Q: What does hybrid DFT (HSE06) give for a N_i center in α-quartz silica (space group P3221) (lowest-energy configuration for each charge state) (remark: not checked against measurements)?
A: The relaxation volume (charge +1, Fermi level at the valence band top) is 8.4 Å³, the relaxation volume (charge +1, Fermi level at the conduction band bottom) is 25.2 Å³, the slope of the formation energy with tensile biaxial strain in the (001) plane (charge +1, Fermi level at the valence band top) is -27 meV/%, the slope of the formation energy with tensile strain under uniaxial stress along [100] (charge +1, Fermi level at the valence band top, minimum over orientations) is -21 meV/% and the slope of the formation energy with tensile strain under uniaxial stress along [100] (charge +1, Fermi level at the valence band top, maximum over orientations) is -5 meV/%.

Q: What does HSEsol give for a V_In-Al_Zn pair in IGZO (space group P2/m) (cation-ordered supercell, global-minimum configuration found per charge state) (remark: not checked against measurements)?
A: The relaxation volume (charge -2, Fermi level at the valence band top) is -4.2 Å³, the relaxation volume (charge -2, Fermi level at the conduction band bottom) is -11.5 Å³, the slope of the formation energy with tensile biaxial strain in the (001) plane (charge -2, Fermi level at the valence band top) is 40 meV/% and the slope of the formation energy with tensile strain under uniaxial stress along [100] (charge -2, Fermi level at the valence band top) is 33 meV/%.

Task: estimate the DFT (r2SCAN) result for a Rh_Si center in β-silicon carbide (lowest-energy configuration for each charge state) (remark: not checked against measurements).
Answer: relaxation volume (charge 0) 5.1 Å³, slope of the formation energy with tensile biaxial strain in the (001) plane (charge 0, minimum over orientations) -127 meV/%, slope of the formation energy with tensile biaxial strain in the (001) plane (charge 0, maximum over orientations) -41 meV/%, slope of the formation energy with tensile strain under uniaxial stress along [110] (charge 0, minimum over orientations) -68 meV/% and slope of the formation energy with tensile strain under uniaxial stress along [110] (charge 0, maximum over orientations) -22 meV/%

Task: estimate the DD-r²SCAN result for a V_Ga center in gallium nitride (lowest-energy configuration for each charge state) (remark: the spin is unsure; not checked against measurements).
Answer: relaxation volume (charge +1, Fermi level at the valence band top) 6.5 Å³, relaxation volume (charge +1, Fermi level at the conduction band bottom) 12.5 Å³, slope of the formation energy with tensile biaxial strain in the (001) plane (charge +1, Fermi level at the valence band top) -148 meV/% and slope of the formation energy with tensile strain under uniaxial stress along [100] (charge +1, Fermi level at the valence band top) -50 meV/%

Q: What does DFT (r2SCAN) give for a Ti_Ga center in gallium phosphide (lowest-energy configuration for each charge state) (remark: not checked against measurements)?
A: The relaxation volume (charge +1, Fermi level at the valence band top) is 6.1 Å³, the relaxation volume (charge +1, Fermi level at the conduction band bottom) is 3.0 Å³, the slope of the formation energy with tensile biaxial strain in the (001) plane (charge +1, Fermi level at the valence band top) is -38 meV/% and the slope of the formation energy with tensile strain under uniaxial stress along [110] (charge +1, Fermi level at the valence band top) is -19 meV/%.

Q: What does hybrid DFT (HSE06) give for P on S's site in zinc-blende ZnS (space group F-43m) (in its lowest form at each charge) (remark: not checked against measurements)?
A: The relaxation volume (charge 0) is 3.4 Å³, the slope of the formation energy with tensile biaxial strain in the (001) plane (charge 0) is -13 meV/%, the slope of the formation energy with tensile strain under uniaxial stress along [110] (charge 0, minimum over orientations) is -20 meV/% and the slope of the formation energy with tensile strain under uniaxial stress along [110] (charge 0, maximum over orientations) is 6 meV/%.

Task: estimate the DFT (r2SCAN) result for a Hf_i center in Al3Hf (space group I4/mmm) (tI8 (D0_22) structure, in an interstitial hole, non-split, lowest formation energy among the sites found).
Answer: relaxation volume (108-site supercell) 29.5 Å³

Q: What does DFT (r2SCAN) give for a vacancy of O next to a vacancy of O in HfO2 (space group Pca21) (in its lowest form at each charge) (remark: not checked against measurements)?
A: The relaxation volume (charge -4, Fermi level at the valence band top) is 5.9 Å³, the relaxation volume (charge -4, Fermi level at the conduction band bottom) is -1.2 Å³, the slope of the formation energy with tensile biaxial strain in the (001) plane (charge -4, Fermi level at the valence band top) is -14 meV/% and the slope of the formation energy with tensile strain under uniaxial stress along [100] (charge -4, Fermi level at the valence band top) is 113 meV/%.